Calculated properties

formula & space group & system & method & result \\
\hline
Ta$_{2}$VSi$_{6}$ & C222 & +3% biaxial strain parallel to (001) & SCAN & density of states within about 0.2 eV of the Fermi level 0.372 states/eV per atom \\
La$_{2}$Ru$_{3}$Pt$_{3}$B$_{4}$ & P6/mmm & - & PET-OMat-S (machine-learned potential) & formation energy -0.51 eV per atom \\